Calculated properties

the oxygen vacancy with 2 adjacent Hf replaced by 2 La near the interface between amorphous HfO2 and amorphous In2O3 (within non-crystalline HfO2, 1.0 Å from interface no. 1) was studied in HISS (remark: one site in one model; a metastable level in HSE06; involves a charge at which the stack's own anions bond to each other; the same calculation in HSE06 missed its lab check), where its Fermi level above the amorphous In2O3 VBM at which charge states +2 and +1 have equal formation energy equals 2.39 eV.